Computed values

compound, space group, case, functional, remark, equilibrium charge state q at the dislocation core for EF = E_VBM + Eg/2 [e], most stable charge state in the bulk with the Fermi level at mid-gap [e], ε(+1/-1) − E_VBM in the bulk [eV]
GaAs (gallium(III) arsenide), No. 216, "O-on-As substitution at the Ga-core perfect 60° dislocation, Burgers vector 1/2⟨110⟩, line along ⟨110⟩, glide plane (111), core structure: glide set, with a 5/7 ring and a single period, one defect per 16.0 Å of line", HSE06 on r2SCAN geometries, not checked against measurements, -1, 1, 0.97